Within SCAN, BiY in Pm-3m is found to have a formation energy of -0.77 eV atom⁻¹. In experiments on BiY (NaCl type, Fm-3m), the formation enthalpy is -44 kcal/mol. Within r2SCAN meta-GGA, Pt2InYO7 in Imma is found to have a calculated direct gap Eg,dir of 2.412 eV. GaRu2ErC in Cmcm was studied in PET-OMat-S (machine-learned potential), where its K0 equals 152 GPa. Al5Ag3 in Cm ((001)-plane biaxial strain: -2%) was studied in GGA-PBEsol, where its volume equals 15.9 Å^3/atom. RbKNaP in P63mc was studied in SOGGA, where its calculated direct gap Eg,dir equals 0.327 eV. Y4PSe2S in P2/m was studied in GGA-PBEsol, where its DOS near EF (about ±0.2 eV) equals 0.363 states/eV per atom. Within r2SCAN+rVV10, monoclinic CBr4 in C2/c is found to have an effective mass of electrons of 2.62 m_0. Within PET-OMAD-S (machine-learned potential), Li3MgTl4 in P-4m2 is found to have a volume of 22.6 Å^3/atom.